{"compound": "Ni4Hf3Sb4", "space_group": "I-42m", "method": "DFT (r2SCAN)", "largest longitudinal component of the piezoelectric stress tensor in any direction [C/m²]": 0.04, "piezoelectric coefficient d33 maximized over crystal orientation [pC/N]": 0.2, "maximum shear piezoelectric response d_shear [pC/N]": 0.8, "magnitude of the hydrostatic piezoelectric strain constant [pC/N]": 0.0, "longitudinal g_max [mV m/N]": 1.3, "largest squared electromechanical coupling coefficient for thickness vibration [%]": 0.0}
{"compound": "V3Sr2O9", "space_group": "Cc", "method": "r2SCAN+U and HSE06", "largest longitudinal component of the piezoelectric stress tensor in any direction [C/m²]": 0.73, "piezoelectric coefficient d33 maximized over crystal orientation [pC/N]": 7.5, "maximum shear piezoelectric response d_shear [pC/N]": 8.1, "magnitude of the hydrostatic piezoelectric strain constant [pC/N]": 4.8, "longitudinal g_max [mV m/N]": 54.6, "largest squared electromechanical coupling coefficient for thickness vibration [%]": 3.1}
{"compound": "ZnCl2", "space_group": "I-42d", "method": "r2SCAN+rVV10 and r2SCAN", "largest longitudinal component of the piezoelectric stress tensor in any direction [C/m²]": 0.18, "piezoelectric coefficient d33 maximized over crystal orientation [pC/N]": 7.2, "maximum shear piezoelectric response d_shear [pC/N]": 21.1, "magnitude of the hydrostatic piezoelectric strain constant [pC/N]": 0.0, "longitudinal g_max [mV m/N]": 149, "largest squared electromechanical coupling coefficient for thickness vibration [%]": 1.9}
{"compound": "stannite-type GaZn2CuS4", "method": "DFT (r2SCAN)", "largest longitudinal component of the piezoelectric stress tensor in any direction [C/m²]": 0.13, "piezoelectric coefficient d33 maximized over crystal orientation [pC/N]": 1.3, "maximum shear piezoelectric response d_shear [pC/N]": 2.3, "magnitude of the hydrostatic piezoelectric strain constant [pC/N]": 0.0, "longitudinal g_max [mV m/N]": 16.0, "largest squared electromechanical coupling coefficient for thickness vibration [%]": 0.1}
{"compound": "K3Nb3O12B2", "space_group": "P31m", "method": "DFT (r2SCAN)", "largest longitudinal component of the piezoelectric stress tensor in any direction [C/m²]": 4.37, "piezoelectric coefficient d33 maximized over crystal orientation [pC/N]": 36.7, "maximum shear piezoelectric response d_shear [pC/N]": 32.8, "magnitude of the hydrostatic piezoelectric strain constant [pC/N]": 23.3, "longitudinal g_max [mV m/N]": 108, "largest squared electromechanical coupling coefficient for thickness vibration [%]": 43.1}
{"compound": "ordered W0.75Mo0.25S2", "space_group": "P-6m2", "method": "r2SCAN+rVV10 and r2SCAN", "largest longitudinal component of the piezoelectric stress tensor in any direction [C/m²]": 0.04, "piezoelectric coefficient d33 maximized over crystal orientation [pC/N]": 0.2, "maximum shear piezoelectric response d_shear [pC/N]": 0.5, "magnitude of the hydrostatic piezoelectric strain constant [pC/N]": 0.0, "longitudinal g_max [mV m/N]": 1.9, "largest squared electromechanical coupling coefficient for thickness vibration [%]": 0.0}
{"compound": "SiP2Se6", "space_group": "R3", "method": "r2SCAN+rVV10 and r2SCAN", "largest longitudinal component of the piezoelectric stress tensor in any direction [C/m²]": 0.15, "piezoelectric coefficient d33 maximized over crystal orientation [pC/N]": 3.6, "maximum shear piezoelectric response d_shear [pC/N]": 7.3, "magnitude of the hydrostatic piezoelectric strain constant [pC/N]": 0.2, "longitudinal g_max [mV m/N]": 33.0, "largest squared electromechanical coupling coefficient for thickness vibration [%]": 0.2}
{"compound": "Sn4SeS3", "space_group": "Pm", "method": "r2SCAN+rVV10 and r2SCAN", "largest longitudinal component of the piezoelectric stress tensor in any direction [C/m²]": 0.35, "piezoelectric coefficient d33 maximized over crystal orientation [pC/N]": 9.5, "maximum shear piezoelectric response d_shear [pC/N]": 20.2, "magnitude of the hydrostatic piezoelectric strain constant [pC/N]": 3.4, "longitudinal g_max [mV m/N]": 43.4, "largest squared electromechanical coupling coefficient for thickness vibration [%]": 0.9}